First-principles data

MoSi2 (I4/mmm), randomly placed interstitial N atoms, 12.2 per 100 lattice sites | LDA on PBEsol geometries (remark: not fully relaxed) | density of states at the Fermi level 0.18 states/(eV atom)
NiAl (Pm-3m), free-standing 3.04 nm thick (110) film, 15 atomic layers, with 8.6 H atoms/nm² adsorbed in an ordered layer on the top face | RPBE on rescaled r2SCAN geometries | density of states at the Fermi level (per atom of the conductor) 0.427 states/(eV atom)
W (Im-3m), randomly placed interstitial H atoms, 6.0 per 100 lattice sites | GGA-PBEsol | density of states at the Fermi level 0.50 states/(eV atom)
TiSi₂ (Fddd), isolated 1.7 nm thick (001) slab, with a the shortest axis and c the longest, 8 atomic layers, with 5.1 H atoms/nm² adsorbed in an ordered layer on the top face | PBEsol on rescaled r2SCAN geometries | density of states at the Fermi level (per atom of the conductor) 0.398 states/(eV atom)
TaAs (I41md), free-standing 1.28 nm diameter [110] nanowire, 36 atoms per repeat, as Ta18As18 | PBEsol + non-self-consistent spin-orbit coupling on rescaled r2SCAN geometries (remark: partly reconstructed from the ideal cut) | density of states at the Fermi level 0.503 states/(eV atom)
AlIr (Pm3̄m), randomly located iridium vacancy defects (V_Ir), 11.8 per 100 lattice sites, or 24% of the Ir sites | LDA on PBEsol geometries | density of states at the Fermi level 0.24 states/(eV atom)
Ni₂Si (Pnma), random substitution of nickel by silicon, 12.0 per 100 lattice sites, or 18% of the Ni sites | GGA-PBEsol (remark: many defects may have changed form on relaxing; a cell changed shape, which a film might not allow) | density of states at the Fermi level 0.42 states/(eV atom)
Ir (Fm3̄m), isolated 1.09 nm thick (110) slab, 8 atomic layers, with 9.5 O atoms/nm² adsorbed in an ordered layer on the top face | PBEsol on rescaled r2SCAN geometries | density of states at the Fermi level (per atom of the conductor) 1.20 states/(eV atom)
Ru₆₅C₃₅ in the amorphous state, melt-quenched | LDA on PBEsol geometries (remark: some light atoms bonded to each other; not fully relaxed; a learned potential made the glass) | density of states at the Fermi level 0.76 states/(eV atom)
Au (Fm-3m), free-standing 0.48 nm diameter [110] nanowire, 3 atoms per repeat | PBEsol on rescaled r2SCAN geometries | density of states at the Fermi level 0.547 states/(eV atom)
CoSi2 (Fm-3m), free-standing 0.31 nm thick (111) film, 3 atomic layers, both faces Si-terminated and cut 0.77 Å above the next Co layer | RPBE on rescaled r2SCAN geometries | density of states at the Fermi level 0.434 states/(eV atom)
Al₂Cu (I4/mcm), random substitution of aluminum by copper, 11.9 per 100 lattice sites, or 18% of the Al sites | r2SCAN on PBEsol geometries (remark: the lattice partly rebuilt itself on relaxing; a cell changed shape, which a film might not allow) | density of states at the Fermi level 0.31 states/(eV atom)